{"compound": "WS2 monolayer", "system": "one impact of a neutral 5 eV H atom, 0 K slab, normal-incidence trajectory whose line lies 0.49 Å from S at the top and 1.42 Å from W 1.6 Å under the top", "method": "r2SCAN molecular dynamics", "remark": "not checked against measurements; one trajectory, not a mean", "kinetic energy of the reflected H [eV]": 4.68, "share of its energy that the reflected H keeps [%]": 93.6, "exit angle of the reflected H (from the normal) [degrees]": 75, "scattering angle of the reflected H (from its incident direction) [degrees]": 105}